Calculated properties

* gas-phase reaction HfF4 → HfF3 + F: ωB97M-V//PBE0-D3(BJ) (remark: not checked against measurements) reaction enthalpy at 298 K 665.3 kJ/mol
* gas-phase reaction CH2F2 → CH2F + F: CCSD(T)//PBE0-D3(BJ) (remark: not checked against measurements) reaction enthalpy at 298 K 494.5 kJ/mol
* gas-phase reaction TaF5 + H2 → TaHF4 + HF: r2SCAN-D4//PBE0-D3(BJ) (remark: not checked against measurements) reaction enthalpy at 298 K 172.9 kJ/mol
* gas-phase Si2H6 activation by RhCl(CO) through oxidative addition to yield Rh(SiH3)2Cl(CO): CCSD(T)//ωB97X-D3(BJ) (remark: the same calculation in ωB97M-V missed its lab check on transition metals' reaction enthalpies) reaction enthalpy at 298 K -258.6 kJ/mol
* addition MoO2Br2(g) + HCl(g) → MoO(OH)Br2Cl(g): CCSD(T)//ωB97X-D3(BJ) (remark: not checked against measurements) reaction enthalpy at 298 K 24.9 kJ/mol
* gas-phase reaction Rh(CH2CHCHCH2)Cp → RhCp + CH2CHCHCH2: r2SCAN+rVV10//PBE0-D3(BJ) (remark: not checked against measurements) reaction enthalpy at 298 K 354.4 kJ/mol
* the gas-phase reaction TaH(OEt)4 → Ta(OEt)3 + EtOH: PBE0-D3(BJ) (remark: not checked against measurements) reaction enthalpy at 298 K 252.3 kJ/mol, reaction entropy at 298 K and 1 bar 205 J/(mol K)
* homogeneous gas reaction MoOCl4 + SiCl2 → MoO(SiCl3)Cl3 (bond insertion): CCSD(T)//ωB97X-D3(BJ) (remark: the same calculation in ωB97M-V missed its lab check on transition metals' reaction enthalpies) reaction enthalpy at 298 K -196.7 kJ/mol
* gas-phase reaction RuI3 + SiH4 → RuHI2 + SiH3I: r2SCAN-D4//PBE0-D3(BJ) (remark: not checked against measurements) reaction enthalpy at 298 K 14.7 kJ/mol
* gas-phase reaction AlHCl2 → AlCl2 + H: ωB97M-V//PBE0-D3(BJ) (remark: not checked against measurements) reaction enthalpy at 298 K 357.0 kJ/mol
* gas-phase reaction Al(CH3CH(CH2)CH3)I2 → Al(CH3CH(CH2)CH3)I + I: rev-vdW-DF2//PBE0-D3(BJ) (remark: not checked against measurements) reaction enthalpy at 298 K 321.0 kJ/mol
* the gas-phase abstraction Ni(acac)2 + CH3 → Ni(CH3C(O)CHC(CH2)O)(acac) + CH4, acac: acetylacetonate: r2SCAN-D4//ωB97X-D3(BJ) (remark: the same calculation in ωB97M-V missed its lab check on transition metals' reaction enthalpies; a ground state's spin is unsure) reaction enthalpy at 298 K -50.5 kJ/mol
* the gas-phase abstraction NiCl2 + SiH3 → NiCl + SiH3Cl: ωB97M-V//ωB97X-D3(BJ) (remark: this method missed its lab check on transition metals' reaction enthalpies) reaction enthalpy at 298 K -114.7 kJ/mol, Gibbs energy of reaction at 100 °C and 1 bar -112.1 kJ/mol, Gibbs energy of reaction at 200 °C and 1 bar -111.7 kJ/mol, Gibbs energy of reaction at 300 °C and 1 bar -111.4 kJ/mol, Gibbs energy of reaction at 400 °C and 1 bar -111.1 kJ/mol
* gas-phase reaction SiH3Cl + H2O → SiH2Cl(OH) + H2: CCSD(T)//PBE0-D3(BJ) reaction enthalpy at 298 K -90.4 kJ/mol
* protonolysis reaction SiCl4(g) + HN(CH3)2(g) → SiCl3N(CH3)2(g) + HCl(g): CCSD(T)//ωB97X-D3(BJ) reaction enthalpy at 298 K 4.9 kJ/mol
* gas-phase reaction Ti(MeCp)(OtBu)3 → Ti(MeCp)(OH)(OtBu)2 + Me2C=CH2: ωB97M(2)//PBE0-D3(BJ) (remark: not checked against measurements) reaction enthalpy at 298 K 81.0 kJ/mol